First-principles data

With RPBE//rev-vdW-DF2, we obtain for *CHCCHCCH → *CHCCHCC + *H over Ir(100) (remark: not checked against measurements) a ΔrE for separately adsorbed species of 0.32 eV.